{"compound": "C54 TiSi2", "space_group": "Fddd", "system": "V_Ti[0] defect, 36-atom cell", "method": "r²SCAN", "density of states within about 0.4 eV of the Fermi level [states/eV per atom]": 0.378}